First-principles data

| Compound | Symmetry | Theory | Remark | ΔHf [eV per atom] |
|---|---|---|---|---|
| Co₂Ni₂Cu | P3̄m1 | optPBE-vdW | doubtful: it includes the strain energy of another functional's geometry | 0.02 |